FeTa (Pm-3m, cubic) | r2SCAN+rVV10 (remark: doubtful: it includes the strain energy of another functional's geometry) | enthalpy of mixing ΔH$_{mix}$ with respect to pure Im-3m tantalum and Im-3m iron: -61.26 meV atom⁻¹
FeTa$_3$ (Fm-3m, cubic) | RPBE (remark: doubtful) | enthalpy of mixing ΔH$_{mix}$ with respect to pure Im-3m tantalum and Im-3m iron: 30.24 meV atom⁻¹